{"compound": "scission of the Si-N bond of Si(NH₂)₃-NH₂ (a Si3N4 model cluster) by OH⁻ in aqueous solution", "system": "3 further explicit waters, etchant at 1 mol/L, associative path", "method": "ωB97M-V/SMD//B3LYP-D4", "remark": "this method missed its lab check", "electronic energy of the reactant complex relative to the separated reactants [kJ/mol]": -35.3, "electronic energy of the first transition state relative to the separated reactants (Si-O forms) [kJ/mol]": -1.3, "electronic energy of the first intermediate relative to the separated reactants (adduct) [kJ/mol]": -38.1, "electronic energy of the second transition state relative to the separated reactants (H transfer) [kJ/mol]": -29.9, "electronic energy of the second intermediate relative to the separated reactants (adduct) [kJ/mol]": -54.4, "electronic energy of the third transition state relative to the separated reactants (Si-N breaks and H transfer) [kJ/mol]": -52.5}
{"compound": "hydrolysis of the Si–O bond of Si(CH₃)₃-OSiH₃ (a low-k organosilicate cluster model) in aqueous solution", "system": "3 further explicit waters, in pure water, direct path with no adduct", "method": "ωB97M-V/SMD//B3LYP-D4", "remark": "this method missed its lab check", "electronic energy of the reactant complex relative to the separated reactants [kJ/mol]": -22.3, "electronic energy of the transition state relative to the separated reactants (Si-O forms, Si-O breaks and 4 H transfers) [kJ/mol]": 104.2, "electronic energy of the product complex relative to the separated reactants [kJ/mol]": -13.2}
{"compound": "SiF₃-NHSiH₃ + N(CH₃)₄⁺/OH⁻ reaction in water (Si–N cleavage, silicon nitride cluster model)", "system": "3 further explicit waters, etchant at 1 mol/L, its parts already together, associative path", "method": "ωB97M-V/SMD//B3LYP-D4", "remark": "this method missed its lab check", "electronic energy of the reactant complex relative to the separated reactants [kJ/mol]": -61.5, "electronic energy of the first transition state relative to the separated reactants (Si-O forms and H transfer) [kJ/mol]": -40.8, "electronic energy of the first intermediate relative to the separated reactants (adduct) [kJ/mol]": -156.9, "electronic energy of the second transition state relative to the separated reactants (H transfer) [kJ/mol]": -84.8, "electronic energy of the second intermediate relative to the separated reactants (adduct) [kJ/mol]": -94.1, "electronic energy of the third transition state relative to the separated reactants (H transfer) [kJ/mol]": -93.8}
{"compound": "the aqueous cleavage of the B-N bond of B(OH)2-NHSiH3 (a cluster model of SiBN) by acid hydrolysis with H3O⁺", "system": "3 further explicit waters, etchant at 1 mol/L, associative path", "method": "ωB97M-V/SMD//B3LYP-D4", "remark": "this method missed its lab check", "electronic energy of the reactant complex relative to the separated reactants [kJ/mol]": -35.5, "electronic energy of the first transition state relative to the separated reactants (B-O forms) [kJ/mol]": -20.2, "electronic energy of the first intermediate relative to the separated reactants (adduct) [kJ/mol]": -48.7, "electronic energy of the second transition state relative to the separated reactants (H transfer) [kJ/mol]": -38.1, "electronic energy of the second intermediate relative to the separated reactants (adduct) [kJ/mol]": -46.5, "electronic energy of the third transition state relative to the separated reactants (B-N breaks) [kJ/mol]": -26.5}
{"compound": "neutral hydrolysis of the Si–C bond of the SiC or SiCO model cluster SiF₃-CH(SiH₃)₂ in water", "system": "3 further explicit waters, in pure water, associative path", "method": "ωB97M-V/SMD//B3LYP-D4", "remark": "this method missed its lab check", "electronic energy of the reactant complex relative to the separated reactants [kJ/mol]": -23.1, "electronic energy of the first transition state relative to the separated reactants (2 Si-O bonds form) [kJ/mol]": 12.1, "electronic energy of the intermediate relative to the separated reactants (adduct) [kJ/mol]": -27.4, "electronic energy of the second transition state relative to the separated reactants (Si-C breaks and H transfer) [kJ/mol]": 102.0, "electronic energy of the product complex relative to the separated reactants [kJ/mol]": -107.5}
{"compound": "aqueous-phase scission of the silicon–germanium bond in SiH₂(OH)-GeH₃ (a molecular model for SiGe) by the F⁻ ion", "system": "3 further explicit waters, etchant at 1 mol/L, associative path", "method": "ωB97M-V/SMD//B3LYP-D4", "remark": "this method missed its lab check", "electronic energy of the reactant complex relative to the separated reactants [kJ/mol]": -43.7, "electronic energy of the first intermediate relative to the separated reactants (adduct) [kJ/mol]": -42.6, "electronic energy of the second transition state relative to the separated reactants (Si-Ge breaks) [kJ/mol]": -36.3, "electronic energy of the second intermediate relative to the separated reactants (with the bond broken and a new group on the center) [kJ/mol]": -43.5, "electronic energy of the third transition state relative to the separated reactants (H transfer) [kJ/mol]": -22.8, "electronic energy of the product complex relative to the separated reactants [kJ/mol]": -112.1}
{"compound": "aqueous-phase Si–O bond scission in the SiO₂ cluster model Si(OH)₂F-OSiH₃ by HF in the presence of HCl", "system": "3 further explicit waters, etchant at 1 mol/L, its parts already together, associative path", "method": "ωB97M-V/SMD//B3LYP-D4", "remark": "this method missed its lab check", "electronic energy of the reactant complex relative to the separated reactants [kJ/mol]": -51.1, "electronic energy of the first transition state relative to the separated reactants (Si-F forms and H transfer) [kJ/mol]": -28.2, "electronic energy of the first intermediate relative to the separated reactants (adduct) [kJ/mol]": -54.5, "electronic energy of the second transition state relative to the separated reactants (H transfer) [kJ/mol]": -42.3, "electronic energy of the second intermediate relative to the separated reactants (adduct) [kJ/mol]": -48.1, "electronic energy of the third transition state relative to the separated reactants (Si-O breaks) [kJ/mol]": -46.0}
{"compound": "HF₂⁻-mediated Si–O bond scission in [SiF₃–OB(OH)₃]⁻ (borosilicate glass cluster model) in water", "system": "3 further explicit waters, etchant at 1 mol/L, associative path", "method": "ωB97M-V/SMD//B3LYP-D4", "remark": "this method missed its lab check; continuum solvation is poor at so high a charge", "electronic energy of the reactant complex relative to the separated reactants [kJ/mol]": -43.6, "electronic energy of the first transition state relative to the separated reactants (Si-F forms) [kJ/mol]": -40.4, "electronic energy of the first intermediate relative to the separated reactants (adduct) [kJ/mol]": -91.8, "electronic energy of the second transition state relative to the separated reactants (Si-O forms and H transfer) [kJ/mol]": -51.1, "electronic energy of the second intermediate relative to the separated reactants (adduct) [kJ/mol]": -89.8, "electronic energy of the third transition state relative to the separated reactants (H transfer) [kJ/mol]": -86.0}